Computed values

We ran HSE06 (partly with r²SCAN force constants) + T-matrix and Boltzmann transport on W_{Si} in zinc-blende Ge₀.₅Si₀.₅ (space group F4̄3m, No. 216) (ordered structure, charge state -1, 1 unpaired electron, free-carrier scattering neglected, defect concentration 1 × 10²⁰ cm⁻³) (remark: the same calculation in r2SCAN missed its lab check on dopants that give free carriers; leaves out scattering by the defect's spin or reorientation; from a small supercell, whose images affect the defect strongly; the real, disordered material conducts heat much less well; the force constants are rough) and found that its mean phonon-defect scattering rate (0.5 THz) is 0.11 ns⁻¹, its mean phonon-defect scattering rate (1 THz) is 1.9 ns⁻¹, its mean phonon-defect scattering rate (1.5 THz) is 15 ns⁻¹, its mean phonon-defect scattering rate (2 THz) is 190 ns⁻¹, its mean phonon-defect scattering rate (3 THz) is 140 ns⁻¹ and its mean phonon-defect scattering rate (4 THz) is 74 ns⁻¹. When Ba_{Zn} in zincite (zinc oxide) (defect conc. 1E20/cm³, charge 0) is calculated with r²SCAN + T-matrix and Boltzmann transport (remark: this method missed its lab check; the longest shear waves are probably too slow), the mean phonon-defect scattering rate (0.5 THz) is 0.15 ns⁻¹ and the mean phonon-defect scattering rate (1 THz) is 5.7 ns⁻¹. We ran HSE06 (partly with r²SCAN force constants) + T-matrix and Boltzmann transport on Ta_{In} in indium gallium zinc oxide (ZnInGaO₄) (space group R3m, No. 160) (modeled as ordered, q = +2 defects at 1E20/cm³, no phonon scattering by electrons or holes) (remark: the same calculation in r2SCAN missed its lab check on dopants that give free carriers; the defect's scattering is probably a little low; the real, disordered material conducts heat much less well) and found that its mean phonon-defect scattering rate (1 THz) is 0.35 ns⁻¹, its mean phonon-defect scattering rate (1.5 THz) is 3.0 ns⁻¹ and its mean phonon-defect scattering rate (2 THz) is 51 ns⁻¹. When H on O's site in monoclinic ZrO2 (space group P21/c) (threefold O site, charge -1, no free-carrier scattering, 1e20 defects/cm³) is calculated with PBEsol (partly with r²SCAN force constants) + T-matrix and Boltzmann transport (remark: the same calculation in r2SCAN missed its lab check on dopants that give free carriers; the defect's scattering is probably a little low; the change in the bonds probably reaches beyond the atoms calculated; the host's anharmonic force constants fit less well than usual; rough, as an atom is too loosely held to be harmonic; sensitive to a small gap between the defect's levels), the mean phonon-defect scattering rate (1.5 THz) is 2.8 ns⁻¹, the mean phonon-defect scattering rate (2 THz) is 9.7 ns⁻¹, the mean phonon-defect scattering rate (3 THz) is 88 ns⁻¹, the mean phonon-defect scattering rate (4 THz) is 110 ns⁻¹, the mean phonon-defect scattering rate (6 THz) is 110 ns⁻¹ and the mean phonon-defect scattering rate (8 THz) is 110 ns⁻¹.